DFT results

We ran r2SCAN meta-GGA on non-crystalline Si₅₇C₇N₃₆ (ρ = 2.691 g/cm³) (remark: a learned potential made the glass) and found that its total dielectric constant (electronic + ionic) is 12.4.
When non-crystalline Al₀.₅₉Si₀.₂₂Zr₀.₁₉O₁.₅₃₂N₀.₁₁₅ is calculated with r2SCAN meta-GGA (remark: a learned potential made the glass), the total dielectric constant (electronic + ionic) is 9.74.
When non-crystalline 79.5SiO₂-15.1B₂O₃-5.4Li₂O (mol%) is calculated with r2SCAN meta-GGA (remark: a learned potential made the glass), the total dielectric constant (electronic + ionic) is 4.24.
When amorphous Hf47Si31Zr22 oxide is calculated with r2SCAN meta-GGA (remark: a learned potential made the glass), the total dielectric constant (electronic + ionic) is 13.3.
When amorphous Zr53Ta32Nb15 oxide is calculated with r2SCAN meta-GGA (remark: a learned potential made the glass), the total dielectric constant (electronic + ionic) is 22.6.
We ran r2SCAN meta-GGA on non-crystalline 62.7HfO₂-30.7La₂O₃-6.5ZrO₂ (mol%) (remark: a learned potential made the glass) and found that its total dielectric constant (electronic + ionic) is 22.4.
We ran r2SCAN meta-GGA on non-crystalline HfO₀.₈₃₉N₀.₇₇₄ (remark: a learned potential made the glass) and found that its total dielectric constant (electronic + ionic) is 25.3.
When amorphous Hf64Si25Al11 oxide is calculated with r2SCAN meta-GGA (remark: a learned potential made the glass), the total dielectric constant (electronic + ionic) is 13.1.